Simulation summary

- V2O5(10-10) surface in #164: r2SCAN+U E_ads(H) on an anion -0.58 eV
- BaNi4O8(0001) surface in #166: r2SCAN+U E_ads(H) on an anion -1.50 eV
- Mn3WO6(11-20) surface in #148, on: anion, u: W 1.5: r2SCAN+U with 1.5 eV on W E_ads(H) on an anion -0.09 eV
- MgMo2O4(100) surface in #62, on: anion: r2SCAN+U E_ads(H) on an anion -0.34 eV
- double perovskite Ba2NiMoO6 in Fm-3m, (111) surface: r2SCAN+U E_ads(H) on an anion -0.59 eV
- HfSnO4(010) surface in #13, on: anion: DFT-r2SCAN E_ads(H) on an anion -0.55 eV
- layered LiCrO2(0001) surface in #166: r2SCAN+U E_ads(H) on an anion 1.48 eV
- Mn4Ta2O9(0001) surface in #165: r2SCAN+U E_ads(H) on an anion 1.20 eV
- Ni2V2O7(10-1) surface in #14, on: anion: r2SCAN+U E_ads(H) on an anion -0.52 eV
- Ra3Co2O7(100) surface in #13: DFT-r2SCAN E_ads(H) on an anion -1.96 eV
- palmierite-type Ba3V2O8(0001) surface: r2SCAN+U E_ads(H) on an anion 0.89 eV
- Mo4O11(001) surface in #7: r2SCAN+U E_ads(H) on an anion -0.61 eV
- Ti2VO4(31-1) surface in #12, on: anion, u: Ti 0: r2SCAN+U with 0 eV on Ti E_ads(H) on an anion 0.96 eV
- NaFeTi3O8(010) surface in #8: r2SCAN+U E_ads(H) on an anion -0.92 eV
- KV3Si2O9(0001) surface in #194: r2SCAN+U E_ads(H) on an anion -0.37 eV
- ZnCoSi2O6 in C2/c, (010) surface: r2SCAN+U E_ads(H) on an anion 0.81 eV
- BaAg2MnV2O8(01-12) surface in #147: r2SCAN+U E_ads(H) on an anion -0.05 eV